* In2Ga3P4As in Cm, neutral Ga vacancy (site 2 of 3), 30-atom cell, from the pure elements: GGA-PBEsol (remark: doubtful) energy of formation 4.1 eV